Calculated properties

At the r2SCAN+rVV10 level, the reaction Si-H + NH3 → Si-NH2 + H2 of one molecule with one Si-H bond in a-SiC:H (42 at.% H, Si40C44H60) (at one 1.5 Å bond picked for a low transition state, with the attacked Si bonded to 1 H and 3 C, and the leaving H to 1 Si, in the product) (remark: the glass is a bond-switching model) shows a distance from the molecule-derived N to the attacked Si site of 1.74 Å.